Crystal & Case & Theory & Remark & Result \\
\hline
amorphous SiO2 with 4.1 OH per nm² & C atom (in CH3In; bonded to 3 H and In) of the adsorbed product of the step O-H* + O-InMe2* → (O)2InMe* + CH4 (earlier: InMe3 binds at O-H and loses Me as CH4), coverage 0.69 per nm² & r2SCAN ΔSCF on r2SCAN+rVV10 geometries & not checked against measurements; one small patch, and a learned potential made the glass; the surface is metastable, as it has a lower form; the product may have lower forms & C 1s core-electron binding energy shift (ΔCEBE) from C attached to 3 H and one In in gaseous Me3In 1.14 eV; initial-state part of the C 1s shift (relative to C bonded to 3 H and In in gaseous InMe3) 1.75 eV; final-state (screening) part of the C 1s shift (relative to C bonded to 3 H and In in gaseous InMe3) -0.61 eV \\
bare C54-TiSi2(001) & C atom (bonded to 3 H and C) of intact adsorbed BuSH, coverage 0.64 per nm² & PBEsol ΔSCF on r2SCAN+rVV10 geometries & not checked against measurements; the thin slab distorts; the surface is metastable, as it has a lower form & core-level C 1s binding-energy shift (relative to C bonded to 3 H and C in gaseous BuSH, after adding the adsorbate-free surface's work function) -1.47 eV \\